Computed values

| Crystal | Symmetry | Method | Band narrowing at EF from r2SCAN to G0W0 [%] | Occupied quasiparticle bandwidth from one-shot GW on r2SCAN [eV] | Quasiparticle residue ZF at the Fermi surface in G₀W₀ starting from r2SCAN |
|---|---|---|---|---|---|
| trigonal InSn2Te3 | P-3m1, No. 164 | G₀W₀@r2SCAN | -2 | 8.04 | 0.752 |
| orthorhombic CaSb3O7 | Pnma, No. 62 | G₀W₀@r2SCAN | -9 | 6.97 | 0.528 |
| tetragonal Ba2Bi | I4/mmm, No. 139 | G₀W₀@r2SCAN | -2 | 3.31 | 0.649 |
| rhombohedral GeSbTe3 | R3m, No. 160 | G₀W₀@r2SCAN | 0.00 | 9.65 | 0.722 |
| monoclinic K2Sb3S6 | C2/m, No. 12 | G₀W₀@r2SCAN | -4 | 1.16 | 0.616 |
| LiTi2S4 | C2/m | G₀W₀@r2SCAN | 2 | 6.50 | 0.578 |
| trigonal KBa2Bi3O9 | P-3m1, No. 164 | G₀W₀@r2SCAN | -7 | 13.68 | 0.678 |
| tetragonal Sr2Nb5O9 | P4/mmm, No. 123 | G₀W₀@r2SCAN | 0.00 | 9.35 | 0.655 |
| tetragonal RbSrNb2O6 | P4/mmm, No. 123 | G₀W₀@r2SCAN | 8 | 0.65 | 0.633 |
| B2 cadmium monoxide | - | G₀W₀@r2SCAN | -9 | 4.91 | 0.611 |
| monoclinic Ba4SI3 | P2/c, No. 13 | G₀W₀@r2SCAN | 2 | 1.06 | 0.669 |
| Ba3Nb2S7 | I4/mmm | G₀W₀@r2SCAN | 1 | 6.59 | 0.64 |